Computed values

crystal & space group & system & functional & work function [eV] & experiment \\
\hline
Rh3Ni2La & #191 & (10-10) surface plane, terminated by Ni over 2 Rh & DFT-r2SCAN & 5.23 & - \\
Pt5AgSi & P4/mmm & (101) surface, ending in half a plane of Pt over Pt and Pt & DFT-r2SCAN & 5.00 & - \\
VTiN2 & #123 & (1 0 0) surface plane, terminated by a half-occupied layer of VN over TiN & DFT-r2SCAN & 4.10 & - \\
Mg (elemental magnesium) & #139 & (1 0 0) surface plane, terminated by Mg over Mg & DFT-r2SCAN & 3.50 & Mg (P63/mmc): work function 3.68 eV (polycrystal, photoelectric) \\
Y3Zr3CuTe2 & P-62m & (10-10) surface, ending in Y over Te & DFT-r2SCAN & 3.12 & - \\
Si3C & #115 & (1 0 0) surface plane, terminated by SiC over 2 Si & DFT-r2SCAN & 4.34 & - \\
SnAgY & #186 & (10-10) surface plane, terminated by AgSn over 2 Y & DFT-r2SCAN & 4.53 & - \\
AlGa2Rh4Y & #166 & (10-11) surface plane, terminated by a half-occupied layer of Ga over Rh & DFT-r2SCAN & 3.48 & - \\
SnZnCu2Se3S & #1 & (1 -1 0) surface plane, terminated by CuSnSeS over ZnSe & DFT-r2SCAN & 5.28 & - \\
skutterudite rhodium triphosphide & - & (1 1 0) surface plane, terminated by a half-occupied layer of P over 2 P & DFT-r2SCAN & 4.96 & - \\
AgSc3N & #140 & (0 0 1) surface plane, terminated by ScAg over Sc2N & DFT-r2SCAN & 3.15 & - \\
CaCuRhO4 & Imma & (110) surface, ending in half a plane of Ca over 2 O & DFT-r2SCAN & 3.90 & - \\
AuCu4Er & #216 & (1 1 1) surface plane, terminated by 3 Cu over Au & DFT-r2SCAN & 4.26 & - \\
GaPdHf & #190 & (11-22) surface plane, terminated by Pd over Ga & DFT-r2SCAN & 4.42 & - \\
Y6C3S2 & #12 & (0 0 1) surface plane, terminated by a half-occupied layer of S over 3 Y & DFT-r2SCAN & 3.93 & - \\
SnLa3 & #221 & (1 0 0) surface plane, terminated by 2 La over LaSn & DFT-r2SCAN & 3.32 & - \\
Sc2GeS & #166 & (10-14) surface plane, terminated by Sc2GeS over Sc2GeS & DFT-r2SCAN & 4.01 & - \\
Al2Pt3Sr & #191 & (10-10) surface plane, terminated by SrPt over Al & DFT-r2SCAN & 3.57 & - \\
Ga2Ta & #63 & (0 0 1) surface plane, terminated by Ga2Ta over Ga2Ta & DFT-r2SCAN & 4.42 & - \\
Au3Zr & #59 & (0 1 0) surface plane, terminated by a half-occupied layer of ZrAu over 2 Au & DFT-r2SCAN & 3.85 & - \\
VZrGe & #139 & (1 0 3) surface plane, terminated by a half-occupied layer of V over Ge & DFT-r2SCAN & 4.14 & - \\
Nb2RuB2 & P4/mnc & (101) surface, ending in B over Nb & DFT-r2SCAN & 4.41 & - \\
Zr (zirconium) & #194 & (10-10) surface plane, terminated by Zr over 2 Zr & DFT-r2SCAN & 3.85 & Zr (α, P63/mmc): work function 4.05 eV \\
AlFeCo2 & #225 & (1 1 1) surface plane, terminated by a half-occupied layer of Fe over Co & DFT-r2SCAN & 4.02 & - \\